Formula; System; Functional; Remark; Result
Si(111) surface with each topmost Si atom bonded to one H atom; etch step (*Si)SiI3 → *SiI + SiI2(g) (SiI2 leaving), 1.15 nm² cell; HSE06-D3(BJ)//r²SCAN+rVV10 with a CCSD(T) cluster correction; r2SCAN+rVV10 missed its lab check on barriers; "ΔE‡ 1.63 eV; largest forward energy span between any two states of the reaction profile, including desorption 1.69 eV"
methylated amorphous SiO2 as a model for SiOCH, with 2.8 Si–CH3 nm⁻² and 1.4 OH nm⁻²; reaction imidazole → N2C3H3* + H* (by N-H scission, opening one of the surface's Si-O bonds), 1.45 nm² cell; r²SCAN+rVV10; "this method missed its lab check on barriers; a lower path may exist; one patch of a glass that a learned potential made; the slab may have a lower form"; "E_a from the adsorbed state 2.59 eV; energy of the transition state with respect to the separated reactants 1.51 eV"
Si0.5Ge0.5(100)-(2×1) slab with every dimer atom bonded to a single H; "etch step (*Ge)2Ge(OH)2 + H2O(g) + H2O(g) → (*Ge)Ge(OH)3 + *GeH + H2O(g) (H2O breaking the Ge-Ge back bond, with a second H2O as the proton's relay; once the site has reacted with 1 H2O), 1.22 nm² cell"; HSE06-D3(BJ)//r²SCAN+rVV10; "r2SCAN+rVV10 missed its lab check on barriers; a lower path may exist; one random arrangement of the alloy"; "intrinsic activation energy (relative to the adsorbed reactant) 2.42 eV; E_TS − E_separated reactants 1.40 eV; reverse activation barrier relative to the adsorbed products 1.43 eV"
(0001) surface of β-Si3N4 covered with 6.0 F/nm² and 6.0 NH/nm²; ligand transfer F* + HCl → Cl* + HF, which hands Cl to a top Si atom (originally bonded to 3 N and 1 F), 1.50 nm² cell; rev-vdW-DF2//r²SCAN+rVV10; r2SCAN+rVV10 missed its lab check on barriers; "intrinsic activation energy (relative to the adsorbed reactant) 2.00 eV; E_TS − E_separated reactants 1.78 eV; reverse activation barrier relative to the adsorbed products 1.41 eV; effective activation energy E_a,eff (largest uphill climb from any state to a later one, desorption included) 2.00 eV"
bare (-111) surface of monoclinic HfO2; ligand transfer O* + PCl3 → O-PCl2* + Cl*, which hands Cl to a top Hf atom (originally bonded to 6 O), 1.31 nm² cell; RPBE//r²SCAN+rVV10; "not checked against measurements; the ligand ends on another atom"; "intrinsic activation energy (relative to the adsorbed reactant) 0.07 eV; E_TS − E_separated reactants 0.40 eV; reverse reaction barrier 1.51 eV; highest overall barrier between any state and a later state on the energy profile 0.40 eV"
otherwise H-saturated Ge(001)(2×1); "reaction GeH2(g) → GeH2* (addition to dangling bonds; the Ge atom bridges the two sites) at the two atoms of one dimer (bare Ge and bare Ge), 2.56 nm² cell"; r²SCAN+rVV10; "this method missed its lab check on barriers; no saddle was found"; activation barrier relative to the start of the reaction pathway 0.00 eV